Computed values

According to transition-state theory on RPBE with r2SCAN+rVV10's prefactor, a single In adatom on Cu(110) (remark: the same calculation in r2SCAN+rVV10 missed its lab check on barriers; the prefactor is assumed, and may be tenfold off) has a rate per path of exchange with a surface atom (25 °C) of 3.7e+07 s⁻¹, a rate per path of exchange with a surface atom (100 °C) of 3.1e+08 s⁻¹, a rate per path of exchange with a surface atom (250 °C) of 3.5e+09 s⁻¹ and a rate per path of exchange with a surface atom (400 °C) of 1.4e+10 s⁻¹. At the transition-state theory on PBEsol with r2SCAN+rVV10's prefactor level, an isolated copper adatom on the (111) surface of aluminum subjected to 3% tensile biaxial strain (remark: not checked against measurements; the prefactor is assumed, and may be tenfold off) shows a rate per path of exchange with a surface atom (25 °C) of 8.5e+09 s⁻¹, a rate per path of exchange with a surface atom (100 °C) of 2.7e+10 s⁻¹ and a rate per path of exchange with a surface atom (250 °C) of 1e+11 s⁻¹. According to transition-state theory on PBEsol, a Mg monomer on Rh(110) (remark: the same calculation in r2SCAN+rVV10 missed its lab check on barriers; the prefactor is assumed, and may be tenfold off) has a rate per path of exchange with a surface atom (25 °C) of 0.00050 s⁻¹, a rate per path of exchange with a surface atom (100 °C) of 0.73 s⁻¹, a rate per path of exchange with a surface atom (250 °C) of 2900 s⁻¹ and a rate per path of exchange with a surface atom (400 °C) of 290000 s⁻¹.